Calculated properties

Crystal & Space group & Theory & Electron effective mass [electron masses] \\
\hline
RbKGa2F8 & I-4 & DFT-r2SCAN & 0.64 \\
monoclinic Mn$_{2}$VBr$_{6}$ & C2/m, no. 12 & r²SCAN+U+rVV10 & 2.00 \\
triclinic AmSi$_{2}$O$_{2}$N$_{2}$ & P1, no. 1 & DFT-r2SCAN & 0.58 \\
monoclinic K$_{5}$InMo$_{4}$O$_{16}$ & C2/c, no. 15 & DFT-r2SCAN & 6.20 \\